Crystal, Symmetry, Theory, Result
Ba2MgSb2, Ibam, r2SCAN+rVV10, "root mean square displacement (RMSD) of Ba along the crystallographic a axis at 298 K 0.131 angstrom; RMS atomic displacement (Ba, b axis, 298 K) 0.122 angstrom; u_rms of Ba along c at 298 K 0.119 angstrom; root mean square displacement (RMSD) of Mg along the crystallographic a axis at 298 K 0.115 angstrom; RMS atomic displacement (Mg, b axis, 298 K) 0.123 angstrom; u_rms of Mg along c at 298 K 0.113 angstrom"
Zr2V3Ru, P63/mmc, r2SCAN, u_rms of Zr along c at 298 K 0.068 angstrom; rms displacement of Zr perpendicular to c at 298 K 0.067 angstrom; u_rms of V along c at 298 K 0.077 angstrom; rms displacement of V perpendicular to c at 298 K 0.071 angstrom; u_rms of Ru along c at 298 K 0.065 angstrom; rms displacement of Ru perpendicular to c at 298 K 0.062 angstrom
trigonal CrZnAgF6, "P-31c, No. 163", r2SCAN+U, u_rms of Ag along c at 298 K 0.112 angstrom; rms displacement of Ag perpendicular to c at 298 K 0.133 angstrom; u_rms of Zn along c at 298 K 0.146 angstrom; rms displacement of Zn perpendicular to c at 298 K 0.101 angstrom; u_rms of Cr along c at 298 K 0.124 angstrom; rms displacement of Cr perpendicular to c at 298 K 0.096 angstrom
Tb(OH)2Cl, P21/m, r2SCAN+rVV10, "root mean square displacement (RMSD) of H along the crystallographic a axis at 298 K 0.169 angstrom; RMS atomic displacement (H, b axis, 298 K) 0.185 angstrom; u_rms of H along c at 298 K 0.133 angstrom; root mean square displacement (RMSD) of Cl along the crystallographic a axis at 298 K 0.118 angstrom; RMS atomic displacement (Cl, b axis, 298 K) 0.097 angstrom; u_rms of Cl along c at 298 K 0.096 angstrom"
monoclinic ordered Sr0.2Ca0.8O, "C2/m, No. 12", r2SCAN, "root mean square displacement (RMSD) of Sr along the crystallographic a axis at 298 K 0.070 angstrom; RMS atomic displacement (Sr, b axis, 298 K) 0.069 angstrom; u_rms of Sr along c at 298 K 0.069 angstrom; root mean square displacement (RMSD) of Ca along the crystallographic a axis at 298 K 0.072 angstrom; RMS atomic displacement (Ca, b axis, 298 K) 0.073 angstrom; u_rms of Ca along c at 298 K 0.073 angstrom"
Ba3CrN3, P63/m, r2SCAN, u_rms of Ba along c at 298 K 0.098 angstrom; rms displacement of Ba perpendicular to c at 298 K 0.110 angstrom; u_rms of Cr along c at 298 K 0.086 angstrom; rms displacement of Cr perpendicular to c at 298 K 0.098 angstrom; u_rms of N along c at 298 K 0.116 angstrom; rms displacement of N perpendicular to c at 298 K 0.115 angstrom
hexagonal HfNi2Sb, "P63/mmc, No. 194", r2SCAN, u_rms of Ni along c at 298 K 0.092 angstrom; rms displacement of Ni perpendicular to c at 298 K 0.082 angstrom; u_rms of Hf along c at 298 K 0.064 angstrom; rms displacement of Hf perpendicular to c at 298 K 0.071 angstrom; u_rms of Sb along c at 298 K 0.079 angstrom; rms displacement of Sb perpendicular to c at 298 K 0.068 angstrom
rhombohedral YScB2O6, "R-3, No. 148", r2SCAN, u_rms of Y along c at 298 K 0.069 angstrom; rms displacement of Y perpendicular to c at 298 K 0.077 angstrom; u_rms of Sc along c at 298 K 0.070 angstrom; rms displacement of Sc perpendicular to c at 298 K 0.068 angstrom; u_rms of B along c at 298 K 0.079 angstrom; rms displacement of B perpendicular to c at 298 K 0.069 angstrom